Calculated properties

compound, symmetry, case, functional, remark, result
D0c Pt3Al, -, "Pd-on-Al substitution, 25% Pd", DFT (r2SCAN), -, density of states within about 0.4 eV of the Fermi level 0.837 states/eV per atom
La2MnIr3P4, P-4m2, -, mBEEF, -, density of states within about 0.4 eV of the Fermi level 0.464 states/eV per atom
HfPt6Cu, P4/mmm, "Zn-on-Cu substitution, 1 in 4", HSE03, -, density of states within about 0.4 eV of the Fermi level 0.623 states/eV per atom
RuB2, Pmmn, "Li substituting for Ru, 1 in 8", DFT (r2SCAN), -, density of states within about 0.4 eV of the Fermi level 0.226 states/eV per atom
NbRhNi8Al2, P4/mmm, -, DFT-PBEsol, -, density of states within about 0.4 eV of the Fermi level 0.908 states/eV per atom
SrPdAu4, P-6m2, "Hf-on-Sr substitution, 1 in 6", DFT (r2SCAN), -, density of states within about 0.4 eV of the Fermi level 0.363 states/eV per atom
A15 triniobium aluminide, Pm-3n, "Mg-on-Al substitution, 1 in 16", hybrid DFT (HSE06), -, density of states within about 0.4 eV of the Fermi level 0.883 states/eV per atom
TaNb2Rh3, P4/mmm, "Hf-on-Ta substitution, 1 in 4", r2SCAN+rVV10, -, density of states within about 0.4 eV of the Fermi level 0.779 states/eV per atom
A15 V3Pd, Pm-3n, "Nb substituting for V, 1 in 24", DFT (r2SCAN), -, density of states within about 0.4 eV of the Fermi level 1.263 states/eV per atom
W3MoCrN5, P3m1, "Zr-on-W substitution (site 2 of 3), 1 in 12", rVV10, -, density of states within about 0.4 eV of the Fermi level 0.634 states/eV per atom
Hf2NiSi2, C2/m, -, HSEsol, "doubtful: the average over energy may be far from the value at the Fermi level itself, and can even change the other way", density of states within about 0.4 eV of the Fermi level 0.366 states/eV per atom
B2 MnPd, Pm-3m, "Bi substituting for Mn, 1 in 16", N12, -, density of states within about 0.4 eV of the Fermi level 0.717 states/eV per atom; spin polarisation near the Fermi level 0.28 %; net spin moment of the cell 3.529 μB; largest spin moment on one atom 3.707 μB
Ca2GaBi4, I4/mmm, "neutral vacant Ga site, 28-atom cell", DFT-PBEsol, doubtful, density of states within about 0.4 eV of the Fermi level 0.452 states/eV per atom
TiMo5Al2, P-4m2, "neutral Ti vacancy, 32-atom cell", DFT-PBEsol, -, density of states within about 0.4 eV of the Fermi level 0.692 states/eV per atom
Fe6CoGe, R-3m, "neutral B interstitial, 32-atom cell", DFT (r2SCAN), -, density of states within about 0.4 eV of the Fermi level 0.507 states/eV per atom; spin polarisation near the Fermi level -33.64 %; net spin moment of the cell 69.03 μB; largest spin moment on one atom 2.914 μB
PdAuIn4, P4/mmm, "neutral Pd antisite on the Au site, 24-atom cell", r2SCAN+D3(BJ)-ATM, -, density of states within about 0.4 eV of the Fermi level 0.357 states/eV per atom
D022 TaPd3, -, "Pb-on-Ta substitution, 1 in 9", DFT-PBEsol, -, density of states within about 0.4 eV of the Fermi level 0.403 states/eV per atom
Mn3Ir3Co3Pb2Si, Imm2, -, DFT (r2SCAN), -, density of states within about 0.4 eV of the Fermi level 0.352 states/eV per atom; spin polarisation near the Fermi level 37.17 %; shear modulus (Hill average) 58.79 GPa; Young's modulus (Hill average) 158.3 GPa; highest zone-centre vibration of the computed cell 331.4 cm⁻¹; largest spin moment on one atom 3.768 μB
MnFeAl, P4/nmm, -, PBEsol+SOC, -, "density of states within about 0.4 eV of the Fermi level 1.028 states/eV per atom; largest spin moment on one atom 1.754 μB; largest orbital moment on one atom, in size 0.034 μB"
Au4Ag2Li3, C2/m, -, DFT-PBEsol, -, density of states within about 0.4 eV of the Fermi level 0.247 states/eV per atom
Zr2VCo3, R-3m, "neutral vanadium antisite on the Zr site, 24-atom cell", PBEsol+SOC, -, "density of states within about 0.4 eV of the Fermi level 1.072 states/eV per atom; net spin moment of the cell 1.881 μB; largest spin moment on one atom 1.207 μB; largest orbital moment on one atom, in size 0.024 μB"
Hf3Pd3Zn2, P63/mcm, "Cu-on-Zn substitution, 1 in 8", DFT-PBEsol, "doubtful: the average over energy may be far from the value at the Fermi level itself, and can even change the other way", density of states within about 0.4 eV of the Fermi level 0.654 states/eV per atom
SrMgZnGe2, I-4m2, "neutral Ge antisite on the Zn site, 25-atom cell", r2SCAN+SOC, -, density of states within about 0.4 eV of the Fermi level 0.324 states/eV per atom
Hf3Co4Si4, Immm, "neutral Si antisite on the Co site, 33-atom cell", DFT-PBEsol, -, density of states within about 0.4 eV of the Fermi level 0.545 states/eV per atom
Ta2PdSe6, C2/m, "Bi-on-Se substitution (site 2 of 3), 1 in 18", rVV10, -, density of states within about 0.4 eV of the Fermi level 0.311 states/eV per atom
Ta7Mo, P2/m, "neutral Ta antisite on the Mo site, 32-atom cell", DFT (r2SCAN), -, density of states within about 0.4 eV of the Fermi level 1.173 states/eV per atom
Y2NbIr3, P63/mmc, -, DFT (r2SCAN), -, density of states within about 0.4 eV of the Fermi level 0.639 states/eV per atom
Nb4GaGe, P4/mcc, -, DFT-PBEsol, -, density of states within about 0.4 eV of the Fermi level 0.695 states/eV per atom; shear modulus (Hill average) 98.63 GPa; Young's modulus (Hill average) 251.8 GPa; elastic constant C11 299.9 GPa; elastic constant C12 121.0 GPa; elastic constant C13 144.7 GPa
MoAl12, Im-3, "Ti-on-Al substitution, 4.17% Ti", r2SCAN+SOC, -, density of states within about 0.4 eV of the Fermi level 0.374 states/eV per atom
Zr3Nb2N5, C2/m, -, OFR2, -, density of states within about 0.4 eV of the Fermi level 0.336 states/eV per atom
molybdenum mononitride (MoN), P63/mmc, "Zn-on-Mo substitution (site 1 of 2), 1 in 16", vdW-DF3-opt1, -, density of states within about 0.4 eV of the Fermi level 0.379 states/eV per atom
Co4InAl3, Pmmm, -, AM05, -, density of states within about 0.4 eV of the Fermi level 0.601 states/eV per atom